Simulation summary

At the RPBE ΔSCF on r2SCAN+rVV10 geometries level, a surface Co atom (bonded to 9 Co, and to C of the adsorbate; 0.2 Å above the adsorbate-free surface's top heavy atom; one of 2 alike) beside intact adsorbed Mo(CO)6 on adsorbate-free Co(0001) (at a coverage of 1.19/nm²) (remark: its lab check passed, but had no case like this; at best metastable, as a reacted form is lower; about the mean of a spin-split line) shows a core-level Co 2p3/2 binding-energy shift (relative to the substrate's own line) of -0.11 eV.